DFT results

According to PBEsol, Ge-I(311) surface (d_slab = 8.7 Å, hydrogen termination) has a surface energy γ relative to the bulk crystal and gas-phase H2 of 0.515 J m-2.
According to WC, the (10-10) surface of 2H-SiC (P63mc) (10.7 Å film, hydrogen-capped) (remark: doubtful: it includes the strain energy of another functional's geometry) has a surface energy γ relative to the bulk crystal and gas-phase H2 of 0.022 J m-2.